compound, space group, functional, density of states at the Fermi energy including spin-orbit interaction [per eV per atom]
AgPtPd4, Fddd, r2SCAN, 1.21